First-principles data

a single Cu adatom on Cu(111) with Sn in a quarter of its top layer | GGA-PBEsol (remark: not checked against measurements; the added element's arrangement is assumed) | hopping diffusion barrier in the easiest direction: 0.425 eV | barrier for exchange with a surface atom: 0.981 eV
single Mo adatom on one layer of pseudomorphic W on Ru(0001) | r²SCAN+rVV10 (remark: not checked against measurements; the added element's arrangement is assumed) | hopping diffusion barrier in the easiest direction: 0.256 eV